RPBE gives NbN (niobium nitride) in No. 225 ([100] compression with full transverse and shear relaxation) (remark: not checked against measurements; in r2SCAN the structure is unstable, or nearly so, even before it's strained; earlier instabilities weren't tested) an ideal compressive strength (first maximum of the true stress) of 381.6 GPa and a compressive engineering strain at peak stress of 25.5 %.

CCSD(T)//ωB97X-D3(BJ) gives the gas-phase reaction GeCl₃I + HI → GeCl₂I₂ + HCl (remark: the same calculation in ωB97M-V missed its lab check on activation energies; its basis overbinds saddles with such heavy atoms, so the barrier is probably too low) a H(TS) − H(separated reactants) at 298 K on the singlet (S = 0) surface of 141.9 kJ/mol.

HISS gives the point defect C_Al in w-aluminum nitride (net magnetization 0 μB (q = -1), 1 μB (q = -2), metastable geometry for q = -1) (remark: it has rearranged away from the named sites; one charge is never the lowest (negative U); this method missed its lab check) a (2-/1-) CTL above the VBM of 5.46 eV and a (2-/1-) CTL below the CBM of 1.16 eV.

r²SCAN+rVV10 on rescaled rev-vdW-DF2 geometries predicts that interstitial fluorine just below the aluminum-terminated (001) surface of θ-phase CuAl₂ (F areal density 1.4 nm⁻², energetically preferred site between 2.15 and 5 Å deep) (remark: the same calculation in rev-vdW-DF2 missed its lab check on pure metals) has a reaction energy for HF(g) → F(absorbed) + ½ H₂(g) (negative if exothermic) of -0.51 eV.

r²SCAN+rVV10 predicts that the etch step (*N)SnF3 + HF(g) → *NH + SnF4(g) (HF breaking the last Sn-N back bond; once the site has reacted with 2 HF; Sn in place of the reacting Si atom; the site also has a dative bond to *NH; the site also has a dative bond to *NH2) on NH₂/NH-terminated β-Si₃N₄(0001) (6.0 NH₂/nm², 6.0 NH/nm²) (simulation box with 1.50 nm² in-plane area) (remark: not checked against measurements) has an energy of adsorption before reaction (negative = favourable) of -0.91 eV.

a mean-field microkinetic model on rev-vdW-DF2 (worse than guessing on published processes) predicts that thermal ALD of nickel on Ni(111) with Ni(CH₂CHCH₂)₂ as the precursor and 1,3-cyclohexadiene as the co-reactant (doses: 10 Pa for 2 s then 100 Pa for 10 s, with 5 s purges, chd: 1,3-cyclohexadiene) (remark: this model missed its lab check; the model has no sink for the precursor's carbon, so any that stays limits growth; unlimited, CVD-like growth from an endless supply of gas, with solid C favoured) has a net Ni atom uptake per ALD cycle at 400 °C of 0.19 atoms/nm².

PBEsol on HSE06 geometries predicts that Ge_Ga–Ca_Ga in monoclinic gallium oxide (charge +1, spin 1/2, on the Ga site with 4 O at a mean 1.84 Å and the Ga site with 6 O at a mean 2.00 Å, about C1 symmetry, nucleus: Ga with 6 O at 1.94 to 2.09 Å, 4.4 Å from the atom with the most spin) has an e²qQ/h for ⁶⁹Ga of 11.8 MHz and a Voronoi atomic spin population ρ of 0.000 electrons.

r²SCAN with semicore states predicts that an In atom (bonded to 5 O at 2.08 to 2.23 Å) in amorphous InGaZnO₄ generated with a cooling rate of 3 K/ps (defect-free, melt-quenched sample 6) (remark: such values missed their lab check, which had only other elements; a learned potential made the glass) has a QCC C_Q for In-115 of -277 MHz.

r²SCAN on HSE06 geometries gives Ga on Zr's site next to N on O's site in monoclinic ZrO2 in P21/c (charge -1, spin 1/2, on the O site with 3 Zr at a mean 2.09 Å, about C1 symmetry, nucleus: Zr with 6 O at 2.05 to 2.30 Å and 1 N at 2.21 Å, 2.21 Å from the atom with the most spin) (remark: this charge is never the stable one; the isotropic part is numerically unsure by about 3 MHz; the isotropic part lacks core polarization; in a test radical the isotropic part was over 25% off the all-electron value) an a_iso(⁹¹Zr) of 14.9 MHz.

r²SCAN with semicore states gives an In atom (bonded to 5 O at 2.10 to 2.54 Å) in amorphous InGaZnO_x (In/Ga/Zn molar ratio 2/1/3) (defect-free, melt-quenched sample 4) (remark: such values missed their lab check, which had only other elements; a learned potential made the glass) a QCC C_Q for In-115 of -90 MHz.

PBEsol gives the band of the Si-O stretch of OH bonded to Si (mixed with the bend of OH bonded to Si; Si-O stretch of O bonded to Hf and Si; the higher in wavenumber of 2 such; 2 modes per cell) at the reacting site before the step O-H* + (O)2Hf(C5H5)(NMe2)* → (O)3Hf(C5H5)* + HNMe2 (earlier: HfCp(NMe2)3 binds at O-H and loses NMe2 as HNMe2, then the grafted group loses NMe2 as HNMe2 to another O-H) on SiO₂ (amorphous, surface OH: 4.1 nm⁻²) (computational cell 1.5 nm² in area) (remark: not checked against measurements; one small patch, and a learned potential made the glass) an IR intensity per cell with the field normal to the surface of 13 km/mol.

PBEsol on rescaled r²SCAN geometries gives P trapped at a vacancy of Si in WSi2 in I4/mmm (P next to 5 W and 9 Si, including the vacancy's formation, P taken from PH3 with release of H2, removed Si referred to the pure element) (remark: not checked against measurements; vacancy energies converge slowly with the cell's size in this crystal) an energy of solution ΔE_sol (ZPE not included) of 0.31 eV and a dissolution energy with r2SCAN zero-point correction of 0.13 eV.

rev-vdW-DF2 predicts that solid Zr(C16H25NSi)(NMe2)2 (C16H25NSi has SMILES CC(C)(C)[N-][Si](C)(C)[c-]1cc2c(c1)C1CCC2C1) (molecular crystal, space group Pbca, 8 formula units per primitive cell, an ordered model of a disordered crystal) (remark: this method missed its lab check on differences between like compounds; this functional's sublimation energies depend on the pseudopotentials) has a vibrationless sublimation energy Δ_subE at 0 K of 128.5 kJ/mol, a sublimation enthalpy at 298 K from the static energy with a −2RT correction of 123.6 kJ/mol, a static sublimation energy without molecular relaxation of 131.4 kJ/mol and an intramolecular energy change on going from the crystal conformation to the relaxed gas-phase conformation of -2.9 kJ/mol.

harmonic transition-state theory on optB88-vdW//rev-vdW-DF2 gives the bond-breaking step Rh(CH₂CHCH₂)₃* → Rh(CH₂CHCH₂)₂(CH₂CHCH)* + hydrogen adatom on rhodium (211) with a preadsorbed CO density of 7.3 nm⁻² (slab area 1.78 × 10⁻¹⁴ cm² per cell) (remark: the same calculation in rev-vdW-DF2 missed its lab check on clean surfaces' barriers; an adsorbed state may be short-lived; the barrier may be too high, as the path starts above the reactants' lowest state; may be too fast, as any rise to the separated fragments isn't counted) a log10 k_fwd (s⁻¹) at 200 °C of 2.2, a log10 k_fwd (s⁻¹) at 300 °C of 4.0 and a log10 k_fwd (s⁻¹) at 400 °C of 5.3.

rev-vdW-DF2 with HSE06 band edges predicts that the point defect Kᵢ in GaAlSb₂ in No. 115 (ordered structure, atoms exchanged with the bulk elements) (remark: a lower state may be missing; not checked against measurements) has a formation energy ΔE_f with the Fermi level at the center of the bandgap of 1.15 eV and a lowest-formation-energy charge state at midgap of 1 e.

HISS gives a near-interface V_N–F defect in the Al₂SiO₅/GaN(0001) stack (depth 1.5 Å in the GaN, Ga-polar (0001) face against Al₂SiO₅, interface 1) (remark: one site in one model; a metastable level in HSE06; the same calculation in HSE06 missed its lab check) an energy of the +2/+1 transition level relative to the valence-band edge of GaN of 3.28 eV.

r2SCAN predicts that an In atom (bonded to 5 O; 2.65 Å from the defect) at an O vacancy holding one H (charge -1; as H on metal; the missing O was bonded to 3 In and 1 Zn; nearest metals Zn at 1.7 Å, In at 1.9 Å, In at 2.7 Å, Zn at 3.1 Å and In at 3.2 Å) in amorphous In-Ga-Zn oxide (In:Ga:Zn = 5:1:6) (remark: not checked against measurements; a learned potential made the glass; metals trap two of the electrons, and in HSE06 such forms are almost never as stable as charge +1; without the cell's charged background, about 0.2 eV higher per unit of positive charge; with the core hole its sign may differ) has an initial-state ΔBE(In 1s) vs. the In mean in the defect-free film of 0.19 eV and a change in the atom's initial-state In 1s binding energy on introducing the defect of -0.23 eV.

r²SCAN+rVV10 predicts that the reaction Mg* + F* + C2H6(g) → Mg(C2H5)* + HF(g) at a top Mg atom (originally bonded to 5 F) on MgF2(110) (1.58 nm² cell) (remark: not checked against measurements) has a reaction energy ΔE for taking up the ligand of 3.63 eV.

r²SCAN on r²SCAN+rVV10 geometries gives the reaction Sr-O + HF → Sr-F + H-O of one molecule with one Sr-O bond in vitreous SrTiO₃ (for cleavage of one typical Sr–O bond of length 2.59 Å, Sr center bound to 7 O, departing O bound to 1 Ti and 3 Sr, angles at O of 106°, 110° and 118° to the bond) (remark: the same calculation in r2SCAN+rVV10 missed its lab check on reaction energies; a learned potential made the glass; other bonds change too; the search is unsure in glasses with a metal; the molecule falls apart with no barrier; the attacked bond doesn't fully break) a ΔE_r with respect to the isolated gas molecule and the empty glass host (exothermic if < 0) of -0.71 eV.

r2SCAN predicts that a near-interface Ga dangling bond (three N neighbours) with an extra H, Si₃N₄ on GaN(11̄00) (within GaN, 0.6 Å from interface no. 1) (remark: one site in one model; a lower structure may be missing; not checked against measurements) has a binding energy of H (positive for bound) referenced to the H interstitial 5.3 Å deep in GaN, E_F at midgap of GaN of 0.57 eV and an energy to release H into an interstitial site 5.3 Å into GaN, Fermi level at the GaN conduction-band minimum of 2.57 eV.

r²SCAN with a full core hole predicts that an O atom (neighbours Zn at 1.98 Å (which has 5 O), In at 2.07 Å (6 O), In at 2.15 Å (7 O), In at 2.28 Å (6 O)) in amorphous InGaZnO_x (In/Ga/Zn molar ratio 2/1/1) (defect-free, melt-quenched sample 8, broadened by 1 eV, energy scale aligned to the experimental peak of ZnO) (remark: not checked against measurements; a learned potential made the glass) has a maximum cross-section σ_max of the 1st of 2 O K-edge absorption peaks of 1.15 Mb and a maximum cross-section σ_max of O K-edge absorption peak 2 of 2 of 0.83 Mb.

DD-PBE0 on HSE06 geometries predicts that Si_Al–C_Al in α-alumina in No. 167 (charge +1, spin 1/2, about C3 symmetry, nucleus: O with 4 Al at 1.84 to 1.96 Å, 2.57 Å from the atom with the most spin, mean of 3 alike) has an isotropic hyperfine interaction with the oxygen-17 nucleus of -6.92 MHz, a ¹⁷O anisotropic hfi parameter (A∥ − a)/2 of -2.76 MHz, a ¹⁷O nuclear quadrupole coupling e²Qq/h of 2.50 MHz and a Voronoi atomic spin population ρ of 0.017 electrons.

r²SCAN+rVV10 predicts that a surface Ir atom (bonded to 9 Ir, and to Ta of the adsorbate; 0.1 Å above the adsorbate-free surface's top heavy atom) beside intact adsorbed TaF5 on bare Ir(111) surface (at a coverage of 0.98/nm²) has a shortest Ir–Ir bond of 2.69 Å, a maximum Ir–Ir bond length of 2.75 Å and a distance from surface Ir to the bonded Ta atom of the adsorbate of 2.72 Å.

r²SCAN+rVV10 gives BCl₃/TaC(100), clean surface (0.78 intact molecules per nm²) a deformation energy of the surface of 0.48 eV, an adsorbate deformation energy of 2.95 eV, an interaction energy of adsorbate and substrate frozen in their adsorbed geometries of -5.67 eV, a nonlocal vdW term of the adsorption energy of -0.50 eV, a change in zero-point energy upon adsorption of 0.00 eV and a highest harmonic wavenumber of the adsorbate of 905 cm^-1.

r²SCAN+rVV10 gives the band of the in-plane vibration of H bonded to three Ru (2 modes per cell) at the reacting site after the step Et* → CH2=CH2* + H* (earlier: Et is adsorbed alone) on pristine Ru(0001) (computational cell 1.0 nm² in area) (remark: not checked against measurements; the product may have lower forms) an IR intensity per cell with the field normal to the surface of 0.1 km/mol.

HSE06 on r²SCAN+rVV10 geometries gives Zn/Zr co-doped zinc-blende Al₀.₇₅Sc₀.₂₅N (2.08% Zn and 2.08% Zr, as fractions of cation sites) (σ = 0, single SQS configuration, Al₃₄Sc₁₂ZrZnN₄₈) (remark: not checked against measurements) a total energy relative to the wurtzite structure of 110.9 meV per formula unit.

RPBE gives an isolated Al adatom at the A step of stepped Ag(111) (square microfacet) (remark: the same calculation in r2SCAN+rVV10 missed its lab check on barriers; the adatom is metastable, as it's lower once it enters or rearranges the surface) a terrace hopping barrier, upper terrace of 0.040 eV, a diffusion barrier for hopping along the lower step edge of 0.397 eV, an E_a for step descent by hopping (initial state at the upper step edge) of 0.326 eV, a step-edge (Ehrlich–Schwoebel) barrier for interlayer hopping, descent saddle minus terrace saddle of 0.278 eV, an E_ex for descent of the step (from the upper edge) of 0.000 eV and a saddle-point energy for step descent by exchange relative to the terrace-diffusion saddle point of -0.048 eV.

rev-vdW-DF2 predicts that MoO₂F₂ adsorbed on Mo(110) already carrying 14.3 Zn adatoms per square nanometre (slab area 1.12 × 10⁻¹⁴ cm² per cell) (remark: this method missed its lab check on clean surfaces) has an adsorption energy (negative values indicate binding) of -1.12 eV.

LAK on r²SCAN geometries gives O-substituted AlAs (F-43m, As-site dopant fraction 6.25%, dopant concentration 1.4×10²¹ cm⁻³) (ordered doping, neutral 3m-symmetry centers, lattice parameters constrained to undoped r2SCAN values, excluding spin-orbit coupling) (remark: not checked against measurements; one dopant per cell can't show mixed charge states) a number of mobile carriers per dopant in the bands of the host of 0.00.

rev-vdW-DF2 gives the reaction Al(CH₃)₃* → Al(CH₃)₂* + CH₃* on Al-terminated Al₃Ta(110) precovered with 3.6 N(CH₃)₂ per nm² (slab area 1.4 × 10⁻¹⁴ cm² per cell) (remark: this method missed its lab check on clean surfaces' barriers; it may split as it lands; the saddle has no imaginary mode on a rigid slab; the layer rearranges into a higher form than its reference, and a lower one may exist; the barrier may be too low, as DFT didn't follow the whole path; the saddle is mainly another motion than the bond's breaking) a barrier height from the adsorbed reactant to the transition state of 0.84 eV.

r²SCAN on HSE06 geometries gives the point defect Fe_C in diamond (carbon) (charge +1, spin 1/2, about D2d symmetry, nucleus: C with 4 C at 1.54 Å, 3.56 Å from the atom with the most spin, mean of 2 alike) a Voronoi atomic spin population ρ of 0.000 electrons.

RPBE at r²SCAN's lattice predicts that the point defect Cᵢ in cubic gallium arsenide (Cs configuration, almost C2v, q = 0) (remark: the ground state's spin is unsure) has a C–As bond length at the defect (64-site supercell, single k-point) of 1.848 Å.